Computed values

Crystal & Space group & Functional & Result \\
\hline
Nb3W2Mo3 & Immm, no. 71 & r2SCAN meta-GGA & mean Bader charge on niobium atoms 0.52 e; mean Bader charge on tungsten atoms -0.42 e; mean Bader charge on molybdenum atoms -0.24 e \\
Na3Cd2IrO6 & C2/m & r2SCAN meta-GGA & mean Bader charge on sodium atoms 0.87 e; mean Bader charge on cadmium atoms 1.22 e; mean Bader charge on iridium atoms 1.98 e; mean Bader charge on oxygen atoms -1.17 e \\
Cs2CdCl3F & Immm, no. 71 & r²SCAN+rVV10 & mean Bader charge on cesium atoms 0.86 e; mean Bader charge on cadmium atoms 1.32 e; mean Bader charge on chlorine atoms -0.75 e; mean Bader charge on fluorine atoms -0.80 e \\
Mn3Ir5 & Cmmm, no. 65 & r2SCAN meta-GGA & mean Bader charge on manganese atoms 0.90 e; mean Bader charge on iridium atoms -0.54 e \\
Ca2Al(OH)6I·2H2O & P1, no. 1 & r²SCAN+rVV10 & mean Bader charge on calcium atoms 1.63 e; mean Bader charge on aluminum atoms 2.60 e; mean Bader charge on oxygen atoms -1.36 e; mean Bader charge on hydrogen atoms 0.57 e; mean Bader charge on iodine atoms -0.66 e \\
Y2RhAs & Amm2, no. 38 & r2SCAN meta-GGA & mean Bader charge on yttrium atoms 1.67 e; mean Bader charge on rhodium atoms -1.69 e; mean Bader charge on arsenic atoms -1.65 e \\
La8IrAg2 & C2/m & r2SCAN meta-GGA & mean Bader charge on lanthanum atoms 0.71 e; mean Bader charge on iridium atoms -2.27 e; mean Bader charge on silver atoms -1.71 e \\
Sn3GeO8 & Immm, no. 71 & r2SCAN meta-GGA & mean Bader charge on tin atoms 2.63 e; mean Bader charge on germanium atoms 2.55 e; mean Bader charge on oxygen atoms -1.30 e \\
Sc6RuAl3 & P2_1/m, no. 11 & r2SCAN meta-GGA & mean Bader charge on scandium atoms 1.28 e; mean Bader charge on ruthenium atoms -2.75 e; mean Bader charge on aluminum atoms -1.63 e \\
Heusler Fe2CrGa & Fm-3m & r2SCAN meta-GGA & mean Bader charge on iron atoms -0.14 e; mean Bader charge on chromium atoms 0.44 e; mean Bader charge on gallium atoms -0.17 e \\
SmCuCd & P-62m, no. 189 & r2SCAN meta-GGA & mean Bader charge on samarium atoms 1.42 e; mean Bader charge on copper atoms -0.91 e; mean Bader charge on cadmium atoms -0.51 e \\
TlHgCoCl5 & C2/c, no. 15 & r²SCAN+U+rVV10 & mean Bader charge on thallium atoms 0.78 e; mean Bader charge on mercury atoms 0.97 e; mean Bader charge on cobalt atoms 1.23 e; mean Bader charge on chlorine atoms -0.60 e \\
Sm(SeO3)Cl & Pnma, no. 62 & r2SCAN meta-GGA & mean Bader charge on samarium atoms 2.28 e; mean Bader charge on selenium atoms 2.13 e; mean Bader charge on chlorine atoms -0.77 e; mean Bader charge on oxygen atoms -1.21 e \\
K2Ac2NpS6 & C2/m, no. 12 & r²SCAN+rVV10 & mean Bader charge on potassium atoms 0.82 e; mean Bader charge on actinium atoms 2.06 e; mean Bader charge on neptunium atoms 2.07 e; mean Bader charge on sulfur atoms -1.31 e \\
Na2InAsTe4 & P2/m, no. 10 & r²SCAN+rVV10 & mean Bader charge on sodium atoms 0.84 e; mean Bader charge on indium atoms 0.97 e; mean Bader charge on arsenic atoms 0.34 e; mean Bader charge on tellurium atoms -0.75 e \\
cadmium antimonide & Pbca, no. 61 & r²SCAN+rVV10 & mean Bader charge on cadmium atoms 0.35 e; mean Bader charge on antimony atoms -0.35 e \\